First-principles data

[LAK ΔSCF on r2SCAN geometries] amorphous In-Ga mixed oxide with a molar In-to-Ga ratio of 1:5, O atom (neighbours Ga at 1.93 Å (which has 4 O), Ga at 1.99 Å (4 O), In at 2.19 Å (5 O), In at 2.36 Å (6 O); 2.33 Å from the defect) at an O vacancy holding one H (charge +1; as H on metal; the missing O was bonded to 1 In and 2 Ga; nearest metals Ga at 1.9 Å, Ga at 2.1 Å, In at 2.2 Å, Ga at 3.6 Å and Ga at 3.6 Å) (remark: not checked against measurements; a learned potential made the glass; without the cell's charged background, about 0.2 eV higher per unit of positive charge): oxygen 1s core-level binding energy minus its mean value in the film without defects = 0.86 eV
[HSE06 ΔSCF] orthorhombic Hf0.5Zr0.5O2(100) on amorphous SiO2, O atom (bonded to 1 Si at 1.58 Å and 1 Hf at 2.07 Å with an angle of 97°; 4.7 Å from the defect's centre; 0.5 Å into the amorphous SiO2 from the interface) at an O vacancy (charge 0; 3.0 Å into the orthorhombic Hf0.5Zr0.5O2 from the interface) in a stack (remark: atoms' shifts narrowly missed their lab check; one small model of the interface; the alloy is an ordered stand-in; includes this model's interface dipole): O 1s core-level shift vs. the average line in pristine orthorhombic Hf0.5Zr0.5O2 = -0.18 eV
[HSE06 ΔSCF on r2SCAN geometries] α-Al2O3, complex of a Hf substitutional on Al and a Zr substitutional on Al, charge -2, atom: O with 2 Al at 1.73 to 1.78 Å, 1 Hf at 2.11 Å and 1 Zr at 2.13 Å, 2.1 Å from the defect (remark: such values missed their lab check): O 1s BE shift vs. pristine crystal = -1.82 eV
[HSE06 ΔSCF on r2SCAN geometries] amorphous In-Zn mixed oxide with a molar In-to-Zn ratio of 1:1, O atom (neighbours Zn at 1.91 Å (which has 4 O), Zn at 1.91 Å (4 O), In at 2.11 Å (5 O); 3.05 Å from the defect) at interstitial H (charge -1; as H on metal; nearest metals Zn at 1.6 Å, Zn at 1.7 Å, In at 3.3 Å, Zn at 3.5 Å and In at 3.6 Å) (remark: not checked against measurements; a learned potential made the glass; usually not the lowest form at this charge; without the cell's charged background, about 0.2 eV higher per unit of positive charge): oxygen 1s core-level binding energy minus its mean value in the film without defects = -0.34 eV
[r2SCAN ΔSCF on HSE06 geometries] a-HfO2/a-SiO2 stack, O atom (bonded to 1 H at 0.97 Å and 2 Hf at 2.13 to 2.23 Å; bonded to the added H; 2.2 Å into the amorphous HfO2 from the interface) at interstitial H (charge +1; 1.3 Å into the amorphous HfO2 from the interface) in a stack (remark: atoms' shifts narrowly missed their lab check; one small model of the interface; includes a wider rearrangement of the stack): O 1s BE shift vs. the same atom without the defect = 2.12 eV
[LAK ΔSCF on r2SCAN geometries] amorphous Ga-Zn oxide (Ga:Zn = 1:2), O atom (neighbours Ga at 1.81 Å (which has 3 O), Ga at 1.85 Å (4 O), Zn at 1.92 Å (3 O); 2.54 Å from the defect) at an O vacancy (charge 0; the missing O was bonded to 3 Ga and 1 Zn; nearest metals Ga at 1.6 Å, Ga at 1.7 Å, Ga at 2.1 Å, Zn at 2.4 Å and Ga at 3.1 Å) (remark: not checked against measurements; a learned potential made the glass): oxygen 1s core-level binding energy minus its mean value in the film without defects = 0.90 eV
[PBEsol ΔSCF on HSE06 geometries] SiO2 on Si(111), O atom (bonded to 1 H at 0.99 Å and 2 Si at 1.75 to 1.86 Å; bonded to the added H; 0.9 Å into the amorphous SiO2 from the interface) at interstitial H (charge +1; 1.4 Å into the amorphous SiO2 from the interface) in a stack (remark: atoms' shifts narrowly missed their lab check; one small model of the interface): O 1s chemical shift from the average binding energy in the bulk-like region of the amorphous SiO2 in the absence of the defect = 1.88 eV, initial-state (IS) core-level shift ΔEIS of O 1s, with the mean binding energy inside the defect-free amorphous SiO2 taken as zero = 2.88 eV, final-state contribution to the O 1s core-level shift relative to the mean line inside defect-free amorphous SiO2 = -1.00 eV
[PBEsol ΔSCF on r2SCAN+rVV10 geometries] chlorine-passivated Si0.5Ge0.5(100)-2×1 surface (one Cl on each dimer atom), O atom (bonded to 2 Si of the surface; O-surface Si 1.62 to 1.63 Å) of reacted O3 (split into 2 × O (on Si) and O (on Ge and Si)), adsorbed at an areal density of 0.82/nm² (remark: not checked against measurements; one random arrangement of the alloy; other products may be lower): O 1s BE shift (reference: O attached to O in O3 vapor) = -4.67 eV
[HSE06 ΔSCF] HfO2 on (001) silicon, O atom (bonded to 1 Si at 1.61 Å and 1 Hf at 1.98 Å with an angle of 155°; 3.2 Å from the defect's centre; 0.9 Å into the amorphous HfO2 from the interface) at a Si dangling bond (backed by three Si) (charge 0; spin moment 1 μB; 0.7 Å into the Si from the interface) in a stack (remark: atoms' shifts narrowly missed their lab check; one small model of the interface; the mean of any spin-split line): O 1s BE shift vs. the same atom without the defect = -0.04 eV
[PBEsol ΔSCF on r2SCAN geometries] 2H-AlN, complex of an O substitutional on N and an Y substitutional on Al, charge -1, atom: O with 3 Al at 1.76 to 1.93 Å and 1 Y at 2.18 Å, part of the defect (remark: such values missed their lab check): O 1s XPS chemical shift vs. O on the N site (q = +1) = -2.92 eV
[r2SCAN ΔSCF] hexagonal La2O3, complex of a Ge substitutional on La and a Zr substitutional on La, charge -2, atom: O with 1 Zr at 2.03 Å and 2 La at 2.32 to 2.33 Å, 2.0 Å from the defect (remark: such values missed their lab check): O 1s core-level shift relative to the same site in the perfect crystal = -0.13 eV, O 1s BE shift referenced to the mean over O sites in the pristine host = 0.00 eV, O 1s initial-state CLS vs. the equivalent site in defect-free bulk = -0.15 eV, core-hole screening component of the oxygen 1s XPS chemical shift vs. the same crystallographic site in the defect-free crystal = 0.02 eV
[r2SCAN ΔSCF on HSE06 geometries] Al2O3 on Si(001), O atom (bonded to 3 Al at 1.80 to 1.90 Å; 1.4 Å from the defect's centre; 4.7 Å into the amorphous Al2O3 from the interface) at an O vacancy (charge +2; 4.3 Å into the amorphous Al2O3 from the interface) in a stack (remark: atoms' shifts narrowly missed their lab check; one small model of the interface; includes a wider rearrangement of the stack; an unsure alignment): O 1s BE shift vs. the same atom without the defect = 0.95 eV
[HSE06 ΔSCF on r2SCAN geometries] a-InGaZnO (In:Ga:Zn = 2:1:3), O atom (neighbours Zn at 1.89 Å (which has 4 O), Zn at 1.92 Å (4 O), In at 2.15 Å (5 O); 3.09 Å from the defect) at an O vacancy holding one H (charge -1; as H on metal; the missing O was bonded to 2 In and 2 Zn; nearest metals In at 2.2 Å, In at 2.3 Å, Zn at 2.4 Å, Ga at 2.9 Å and Zn at 3.0 Å) (remark: not checked against measurements; a learned potential made the glass; it may ionize in a larger cell; metals trap two of the electrons, and in HSE06 such forms are almost never as stable as charge +1; without the cell's charged background, about 0.2 eV higher per unit of positive charge): oxygen 1s core-level binding energy minus its mean value in the film without defects = -0.51 eV
[r2SCAN ΔSCF on HSE06 geometries] Al2SiO5 on GaN(0001), O atom (bonded to 1 Si at 1.62 Å and 2 Al at 1.81 to 2.09 Å; 3.1 Å from the defect's centre; 3.1 Å into the amorphous Al2SiO5 from the interface at the Ga face (0001) of GaN) at a Ga dangling bond (backed by three N) with added OH (charge 0; 0.2 Å into the amorphous Al2SiO5 from the interface at the Ga face (0001) of GaN) in a stack (remark: atoms' shifts narrowly missed their lab check; one small model of the interface): O 1s chemical shift from the average binding energy in the bulk-like region of the amorphous Al2SiO5 in the absence of the defect = -0.06 eV
[LAK ΔSCF on r2SCAN geometries] amorphous In-Zn mixed oxide with a molar In-to-Zn ratio of 2:1, O atom (of a hydroxyl; neighbours Zn at 1.98 Å (which has 4 O), In at 2.23 Å (6 O), In at 2.27 Å (6 O); H at 0.969 Å; 0.97 Å from the defect) at an O vacancy holding two H (charge +2; as one H on metal and a hydroxyl; the missing O was bonded to 3 In and 1 Zn; nearest metals In at 2.1 Å, In at 2.1 Å, In at 2.6 Å, Zn at 2.9 Å and In at 3.2 Å) (remark: a learned potential made the glass; without the cell's charged background, about 0.2 eV higher per unit of positive charge): oxygen 1s core-level binding energy minus its mean value in the film without defects = 2.17 eV
[r2SCAN ΔSCF] amorphous Ga-Zn oxide (Ga:Zn = 1:1), O atom (neighbours Ga at 1.81 Å (which has 5 O), Ga at 1.84 Å (4 O), Zn at 2.06 Å (4 O)), defect-free, quenched sample 3 (remark: not checked against measurements; a learned potential made the glass): oxygen 1s core-level binding energy minus its mean value in the film without defects = -0.50 eV